At the PET-OMAD-S (machine-learned potential) level, Rb6Se2Te (Immm, orthorhombic) shows a bulk modulus of 14 GPa. According to optB86b-vdW, AlB2N3 (I-4m2, tetragonal) has a hole mass (harmonic mean over directions) of 0.803 m_e.